First-principles data

1. AuLiCl2 [#122]: r2SCAN+D3(BJ) formation energy -1.01 eV/atom
2. In2VTi3Hf2C2 [#69]: GGA-PBEsol formation energy -0.51 eV/atom